Calculated properties

HgMn₂PbTe₄ (No. 12)
functional: HSE06
largest spin moment on one atom: 4.456 μB

AlCoNbNi (No. 216)
functional: WC
remark: doubtful
largest spin moment on one atom: 0.408 μB

La2FeRhO6 (R-3)
functional: PBEsol
largest spin moment on one atom: 3.737 μB
median energy of the optical transitions: 2.320 eV

V2MoSe6 (P-6m2), +2% uniaxial strain along [11-20], other dimensions held
functional: HSE06
largest spin moment on one atom: 1.296 μB

CdCsErTe₃ (No. 63), +1.5% uniaxial strain along [001], other dimensions held
functional: r2SCAN
largest spin moment on one atom: 2.840 μB

Se₄Te₂VW₂ (No. 156)
functional: TASK
largest spin moment on one atom: 1.339 μB

Ga2CrTeO8 (Cmmm), on the lattice of In2CrTeO8
functional: HSE06
largest spin moment on one atom: 2.293 μB

vanadium(III) oxyfluoride (No. 92)
functional: r2SCAN+rVV10
largest spin moment on one atom: 1.932 μB

HfS₄V (No. 82), spins alternating (110) planes
functional: MS-B86bl
largest spin moment on one atom: 0.980 μB

AlLa₂NiO₆ (No. 148), spins alternating (10-11) planes
functional: HISS
largest spin moment on one atom: 0.917 μB

CaCo3SiGe3O12 (R-3)
functional: PBE0
largest spin moment on one atom: 2.729 μB

Ni₂NpSi₂ (No. 139)
functional: HSE06
remark: doubtful: the cells may be in different spin or electronic states, so their differences needn't come from the stated change
largest spin moment on one atom: 3.111 μB